Computed values

Task: estimate the DFT (r2SCAN) result for a thin (11-20)-oriented layer of CsPtF6 (slab thickness of about 8 Å, indexed in the ordered cell, F atoms nearest the surface replaced with Br).
Answer: work function 6.54 eV

Task: estimate the DFT-PBEsol result for the (110) surface of HfTi2AlN in Cmcm (8.9 Å film).
Answer: work function 3.48 eV